Crystal  Symmetry  System  Method  Remark  Result  lab value
Zn7S6Te  P1  P replacing S (P_S) (site 5 of 6), site fraction 1/12  HSE06 hybrid DFT  doubtful  energy of substitution 2.5 eV  -
HfCrRuAl  F-43m  -  HSE06 hybrid DFT  -  total magnetic moment per atom 0.8 μB per atom  -
Sn4CdHg3Se8  R3m  -  rev-vdW-DF2  -  volume per atom 31 Å³ per atom  -
YInAlN3  P21  -  DSH  -  calculated largest eigenvalue gap in the neighborhood of the Fermi level 3.633 eV; calculated E_LUMO − E_HOMO 3.633 eV  -
Al3Sc6InGa2N12  P-1  -  DFT (PBEsol)  -  volume per atom 10 Å³ per atom  -
PdS (palladium monosulfide)  P63/mmc  (11-20) surface, thickness t = 5.4 Å  DFT (PBEsol)  -  electronic density of states near the Fermi level (within about 0.2 eV) 0.587 states/eV per atom  -
CoNiInSb (001) surface  P21  thickness t = 15.3 Å  HSE12s+SOC  -  vacuum work function 4.1 eV  -
CoCuSn2  P-3m1  (10-10) surface, 13.8 Å film  DFT (PBEsol)  -  vacuum work function 4.3 eV  -
TaPt2Ni  F222  -  PBEsol+DMFT  -  largest screened d-shell local moment in the paramagnetic phase 0.043 Bohr magnetons; largest unscreened (instantaneous) d-shell local moment 1.028 Bohr magnetons; mass enhancement factor 1.117  -
Y2IrSi2 (010) surface  C2/m  thickness t = 6.3 Å  DFT (PBEsol)  -  vacuum work function 3.8 eV  -
Al (aluminium)  R-3m  (11-20) surface, thickness t = 11.4 Å  MEAM (force field)  -  surface energy γ 0.9 J/m²  Al (Fm-3m): mean surface energy 1.08 J/m² (solid at melting point)
YZrMo4  F-43m  Nb replacing Zr (Nb_Zr), site fraction 1/4  HISS+SOC  -  electronic density of states near the Fermi level (within about 0.4 eV) 0.627 states/eV per atom  -
NbMo5Ir2  P-4m2  -  HISS  -  electronic density of states near the Fermi level (within about 0.4 eV) 0.750 states/eV per atom  -
D022 VPt3  I4/mmm  Ir replacing vanadium (Ir_V), 12.5% Ir substitution  PBEsol+DMFT  -  largest screened d-shell local moment in the paramagnetic phase 0.744 Bohr magnetons; largest unscreened (instantaneous) d-shell local moment 2.010 Bohr magnetons  -
TiPt4Se5Te5  P3m1  neutral Ti interstitial, 45-atom cell  vdW-DF-C09  -  electronic density of states near the Fermi level (within about 0.4 eV) 0.466 states/eV per atom; electron spin polarization in an energy window around EF 5.73 %; total spin moment ms of the cell 1.093 Bohr magnetons; largest local magnetic moment (spin contribution) 0.485 Bohr magnetons  -
PdW15  Cmmm  middle dopant–dopant configuration  r2SCAN meta-GGA  doubtful  energy of the pair relative to the two isolated defects -0.106 eV  -